Task: estimate the effective-mass theory with HSE06 parameters result for GaP containing 1×10¹³ Mg atoms/cm³ and strained by +0.44%.
Answer: rms radius 2.49 nm

Q: What does effective-mass theory with HSE06 parameters give for +0.315%-strained Si with Al concentration 2×10¹³ cm⁻³?
A: The rms radius is 2.49 nm.

Q: What does effective-mass theory with HSE06 parameters give for Si with 1×10¹⁶ cm⁻³ Ga at +0.35% strain?
A: The rms radius is 2.40 nm.